Computed values

With transition-state theory on r²SCAN+rVV10, we obtain for the reaction Ge2H6(g) → Ge2H5* + H* (dissociative adsorption) at neighbouring atoms of two dimers in one row (bare Si and bare Si) on H-terminated Si(001)-(2×1) except at the reaction site (2.36 nm² cell) (remark: this method missed its lab check on barriers; the saddle may be that of another motion) a log10 of the rate of crossing the barrier in s⁻¹ (from the gas at 1 Torr, per free site, 400 °C) of 3.6, a log10 of the rate of crossing the barrier in s⁻¹ (from the gas at 1 Torr, per free site, 600 °C) of 3.1, a log10 of the rate of crossing the barrier in s⁻¹ (from the gas at 1 Torr, per free site, 800 °C) of 2.9, a log10 of the rate of crossing the barrier in s⁻¹ (from the gas at 1 Torr, per free site, 1000 °C) of 2.8, a log10 of the rate constant of crossing the barrier in s⁻¹ (from the adsorbed state, 400 °C) of 11.5 and a log10 of the rate constant of crossing the barrier in s⁻¹ (from the adsorbed state, 600 °C) of 11.5.
Calculations on the reaction O-SiMe3* + MoO2Cl2 → O-MoO2Cl* + SiMe3Cl (inhibitor's displacement; following O-H* + SiMe3(NMe2) → O-SiMe3* + HNMe2; the grafted Si is bonded to one O of the surface) on α-cristobalite SiO2(101) terminated by 4.9 non-geminal single silanol groups per nm² (1.63 nm² cell) with transition-state theory on r²SCAN+rVV10 (remark: not checked against measurements) yield a log10 of the rate of crossing the barrier in s⁻¹ (from the gas at 1 Torr, per free site, 100 °C) of -19.6, a log10 of the rate of crossing the barrier in s⁻¹ (from the gas at 1 Torr, per free site, 200 °C) of -15.8, a log10 of the rate of crossing the barrier in s⁻¹ (from the gas at 1 Torr, per free site, 300 °C) of -13.2, a log10 of the rate of crossing the barrier in s⁻¹ (from the gas at 1 Torr, per free site, 400 °C) of -11.4, a log10 of the rate constant of crossing the barrier in s⁻¹ (from the adsorbed state, 100 °C) of -15.9 and a log10 of the rate constant of crossing the barrier in s⁻¹ (from the adsorbed state, 200 °C) of -10.3.